With LDA, we obtain for Ba₂IrCu (R3m) an enthalpy of formation of -0.12 eV atom⁻¹. With MACE-MPA-0 (machine-learned potential), we obtain for Ca2BiSb2 (Immm) a Voigt–Reuss–Hill shear modulus of 17.94 GPa, a polycrystalline Young's modulus (Hill) of 46.65 GPa, a Voigt-Reuss-Hill Poisson ratio ν_VRH of 0.300, a polycrystalline longitudinal sound velocity of 3.326 km s⁻¹, a polycrystalline shear wave velocity of 1.777 km s⁻¹ and a Debye temperature from elastic wave velocities of 187.8 K. With r2SCAN, we obtain for Hf₂WCu (P4/mmm) a calculated bandgap energy of 0.00 eV. Calculations on GaSnIO6 (P312) with BLYP (remark: doubtful) yield a mean high-frequency relative permittivity of 6.053 and a directionally averaged long-wavelength refractive index of 2.460. With r2SCAN, we obtain for Rb₂NaAsBr₂Cl₄ (I4/mmm) a lowest optical-branch frequency at the BZ center (negative for an imaginary mode) of -47.42 1/cm, a mean high-frequency relative permittivity of 3.216, a directionally averaged long-wavelength refractive index of 1.793 and a linear birefringence (e-ray index minus o-ray index) of 0.087. Calculations on CaGaH₅ (P2₁) with HSE06 yield a calculated lowest direct band-gap energy E_dir of 3.888 eV. Calculations on ScTiAu₂ (P4/mmm) with PBEsol yield an enthalpy of formation of -0.58 eV atom⁻¹. With LAK, we obtain for ZrTaSe₂Te₂ (P3m1) (remark: doubtful: it includes the strain energy of another functional's geometry) an enthalpy of formation of -0.83 eV atom⁻¹. Calculations on ZrTi₂CuO (I4/mcm) with SevenNet-l3i5 (machine-learned potential) yield an atomic volume of 14.4 Å^3/atom. Calculations on LaCuIn₂Si (Imm2) with HSE06 yield a lowest optical-branch frequency at the BZ center (negative for an imaginary mode) of -34.57 1/cm. Calculations on Li₃TaSe₂Te₂ (Cmm2) (+1.5% [010] uniaxial strain, lateral dimensions fixed) with r2SCAN (remark: without LO-TO splitting) yield a top zone-centre optical mode of 374 1/cm. With r2SCAN, we obtain for PtPd (P6₃/mmc) a resistivity–mean free path product in the basal plane of 4.398 10⁻¹⁶ Ω m² and a ρλ along the c-axis of 7.079 10⁻¹⁶ Ω m².